First-principles data

At the G0W0@ωB97X-D3(BJ)//ωB97X-D3(BJ) level, gaseous Nb(SiH3)F4 (name: tetrafluoro(silyl)niobium) (remark: not checked against measurements) shows a binding energy of occupied level 13, counted from the highest, with levels of like energy grouped of 36.7 eV.

According to G0W0@ωB97X-D3(BJ)//ωB97X-D3(BJ), gaseous Ru(Me-amd)2(CO) (name: carbonylbis(N,N'-dimethylacetamidinato)ruthenium) (remark: not checked against measurements) has a binding energy of occupied level 13, counted from the highest, with levels of like energy grouped of 13.8 eV, a binding energy of occupied level 14, counted from the highest, with levels of like energy grouped of 14.3 eV, a binding energy of occupied level 15, counted from the highest, with levels of like energy grouped of 14.3 eV, a binding energy of occupied level 16, counted from the highest, with levels of like energy grouped of 14.4 eV, a binding energy of occupied level 17, counted from the highest, with levels of like energy grouped of 14.4 eV and a binding energy of occupied level 18, counted from the highest, with levels of like energy grouped of 15.3 eV.

At the G0W0@ωB97X-D3(BJ)//ωB97X-D3(BJ) level, gaseous Rh(dmae)2 (name: bis(2-dimethylaminoethoxo)rhodium) (remark: not checked against measurements) shows a binding energy of occupied level 13, counted from the highest, with levels of like energy grouped of 12.6 eV, a binding energy of occupied level 14, counted from the highest, with levels of like energy grouped of 12.6 eV, a binding energy of occupied level 15, counted from the highest, with levels of like energy grouped of 12.8 eV, a binding energy of occupied level 16, counted from the highest, with levels of like energy grouped of 13.1 eV, a binding energy of occupied level 17, counted from the highest, with levels of like energy grouped of 13.2 eV and a binding energy of occupied level 18, counted from the highest, with levels of like energy grouped of 13.4 eV.

At the G0W0@ωB97X-D3(BJ)//ωB97X-D3(BJ) level, gaseous P(CF3) (name: (trifluoromethyl)phosphorus) (remark: not checked against measurements) shows a binding energy of occupied level 13, counted from the highest, with levels of like energy grouped of 24.0 eV, a binding energy of occupied level 14, counted from the highest, with levels of like energy grouped of 38.3 eV and a binding energy of occupied level 15, counted from the highest, with levels of like energy grouped of 40.9 eV.

According to G0W0@ωB97X-D3(BJ)//ωB97X-D3(BJ), gaseous In(O2CH)2 (name: bis(formato)indium) (remark: not checked against measurements) has a binding energy of occupied level 13, counted from the highest, with levels of like energy grouped of 20.4 eV, a binding energy of occupied level 14, counted from the highest, with levels of like energy grouped of 20.7 eV, a binding energy of occupied level 15, counted from the highest, with levels of like energy grouped of 25.3 eV, a binding energy of occupied level 16, counted from the highest, with levels of like energy grouped of 30.8 eV and a binding energy of occupied level 17, counted from the highest, with levels of like energy grouped of 33.8 eV.

According to G0W0@ωB97X-D3(BJ)//ωB97X-D3(BJ), gaseous MoBr2(CO)3 (name: dibromotricarbonylmolybdenum) (remark: not checked against measurements; a ground state's spin is unsure) has a binding energy of occupied level 13, counted from the highest, with levels of like energy grouped of 19.4 eV, a binding energy of occupied level 14, counted from the highest, with levels of like energy grouped of 19.9 eV, a binding energy of occupied level 15, counted from the highest, with levels of like energy grouped of 23.7 eV and a binding energy of occupied level 16, counted from the highest, with levels of like energy grouped of 35.5 eV.

At the G0W0@ωB97X-D3(BJ)//ωB97X-D3(BJ) level, gaseous SOBr (name: bromooxosulfur) (remark: not checked against measurements) shows a binding energy of occupied level 13, counted from the highest, with levels of like energy grouped of 20.7 eV, a binding energy of occupied level 14, counted from the highest, with levels of like energy grouped of 21.5 eV, a binding energy of occupied level 15, counted from the highest, with levels of like energy grouped of 25.6 eV, a binding energy of occupied level 16, counted from the highest, with levels of like energy grouped of 32.6 eV and a binding energy of occupied level 17, counted from the highest, with levels of like energy grouped of 33.3 eV.

According to G0W0@ωB97X-D3(BJ)//ωB97X-D3(BJ), gaseous Mo(EtCp)(CO) (name: carbonyl(ethylcyclopentadienyl)molybdenum) (remark: not checked against measurements) has a binding energy of occupied level 13, counted from the highest, with levels of like energy grouped of 13.9 eV, a binding energy of occupied level 14, counted from the highest, with levels of like energy grouped of 14.6 eV, a binding energy of occupied level 15, counted from the highest, with levels of like energy grouped of 15.4 eV, a binding energy of occupied level 16, counted from the highest, with levels of like energy grouped of 16.8 eV, a binding energy of occupied level 17, counted from the highest, with levels of like energy grouped of 17.0 eV and a binding energy of occupied level 18, counted from the highest, with levels of like energy grouped of 17.8 eV.

According to G0W0@ωB97X-D3(BJ)//ωB97X-D3(BJ), gaseous Ni(NMe2)2 (name: bis(dimethylamido)nickel) (remark: not checked against measurements; a ground state's spin is unsure) has a binding energy of occupied level 13, counted from the highest, with levels of like energy grouped of 12.2 eV, a binding energy of occupied level 14, counted from the highest, with levels of like energy grouped of 12.9 eV, a binding energy of occupied level 15, counted from the highest, with levels of like energy grouped of 12.9 eV, a binding energy of occupied level 16, counted from the highest, with levels of like energy grouped of 12.9 eV, a binding energy of occupied level 17, counted from the highest, with levels of like energy grouped of 13.2 eV and a binding energy of occupied level 18, counted from the highest, with levels of like energy grouped of 13.5 eV.

According to G0W0@ωB97X-D3(BJ)//ωB97X-D3(BJ), gaseous VH(NHMe)3 (name: hydridotris(methylamido)vanadium) (remark: not checked against measurements) has a binding energy of occupied level 13, counted from the highest, with levels of like energy grouped of 14.9 eV, a binding energy of occupied level 14, counted from the highest, with levels of like energy grouped of 15.8 eV, a binding energy of occupied level 15, counted from the highest, with levels of like energy grouped of 16.1 eV, a binding energy of occupied level 16, counted from the highest, with levels of like energy grouped of 21.3 eV and a binding energy of occupied level 17, counted from the highest, with levels of like energy grouped of 26.5 eV.

According to G0W0@ωB97X-D3(BJ)//ωB97X-D3(BJ), gaseous MoCl3(NMe2) (name: trichloro(dimethylamido)molybdenum) (remark: not checked against measurements) has a binding energy of occupied level 13, counted from the highest, with levels of like energy grouped of 13.4 eV, a binding energy of occupied level 14, counted from the highest, with levels of like energy grouped of 13.6 eV, a binding energy of occupied level 15, counted from the highest, with levels of like energy grouped of 14.4 eV, a binding energy of occupied level 16, counted from the highest, with levels of like energy grouped of 15.0 eV, a binding energy of occupied level 17, counted from the highest, with levels of like energy grouped of 16.5 eV and a binding energy of occupied level 18, counted from the highest, with levels of like energy grouped of 16.7 eV.

At the G0W0@ωB97X-D3(BJ)//ωB97X-D3(BJ) level, gaseous SiMe(NMe2)2 (name: bis(dimethylamido)(methyl)silicon) (remark: not checked against measurements) shows a binding energy of occupied level 13, counted from the highest, with levels of like energy grouped of 15.2 eV, a binding energy of occupied level 14, counted from the highest, with levels of like energy grouped of 15.5 eV, a binding energy of occupied level 15, counted from the highest, with levels of like energy grouped of 16.0 eV, a binding energy of occupied level 16, counted from the highest, with levels of like energy grouped of 17.0 eV, a binding energy of occupied level 17, counted from the highest, with levels of like energy grouped of 20.1 eV and a binding energy of occupied level 18, counted from the highest, with levels of like energy grouped of 20.7 eV.

At the G0W0@ωB97X-D3(BJ)//ωB97X-D3(BJ) level, gaseous Rh(hfac) (name: (hexafluoroacetylacetonato)rhodium) (remark: not checked against measurements; a ground state's spin is unsure) shows a binding energy of occupied level 13, counted from the highest, with levels of like energy grouped of 14.0 eV, a binding energy of occupied level 14, counted from the highest, with levels of like energy grouped of 14.6 eV, a binding energy of occupied level 15, counted from the highest, with levels of like energy grouped of 14.9 eV, a binding energy of occupied level 16, counted from the highest, with levels of like energy grouped of 15.3 eV, a binding energy of occupied level 17, counted from the highest, with levels of like energy grouped of 15.8 eV and a binding energy of occupied level 18, counted from the highest, with levels of like energy grouped of 15.9 eV.

At the G0W0@ωB97X-D3(BJ)//ωB97X-D3(BJ) level, gaseous GeCl3(StBu) (name: (tert-butanethiolato)trichlorogermane) (remark: not checked against measurements) shows a binding energy of occupied level 13, counted from the highest, with levels of like energy grouped of 22.4 eV, a binding energy of occupied level 14, counted from the highest, with levels of like energy grouped of 22.9 eV, a binding energy of occupied level 15, counted from the highest, with levels of like energy grouped of 25.0 eV, a binding energy of occupied level 16, counted from the highest, with levels of like energy grouped of 26.2 eV and a binding energy of occupied level 17, counted from the highest, with levels of like energy grouped of 26.4 eV.

At the G0W0@ωB97X-D3(BJ)//ωB97X-D3(BJ) level, gaseous CoCl2(tmeda) (name: dichloro(tetramethylethylenediamine)cobalt) (remark: not checked against measurements) shows a binding energy of occupied level 13, counted from the highest, with levels of like energy grouped of 10.8 eV, a binding energy of occupied level 14, counted from the highest, with levels of like energy grouped of 10.8 eV, a binding energy of occupied level 15, counted from the highest, with levels of like energy grouped of 11.6 eV, a binding energy of occupied level 16, counted from the highest, with levels of like energy grouped of 11.8 eV, a binding energy of occupied level 17, counted from the highest, with levels of like energy grouped of 11.9 eV and a binding energy of occupied level 18, counted from the highest, with levels of like energy grouped of 11.9 eV.

At the G0W0@ωB97X-D3(BJ)//ωB97X-D3(BJ) level, gaseous SO2Br (name: bromodioxosulfur) (remark: not checked against measurements) shows a binding energy of occupied level 13, counted from the highest, with levels of like energy grouped of 20.5 eV, a binding energy of occupied level 14, counted from the highest, with levels of like energy grouped of 21.1 eV, a binding energy of occupied level 15, counted from the highest, with levels of like energy grouped of 25.6 eV, a binding energy of occupied level 16, counted from the highest, with levels of like energy grouped of 32.5 eV and a binding energy of occupied level 17, counted from the highest, with levels of like energy grouped of 35.1 eV.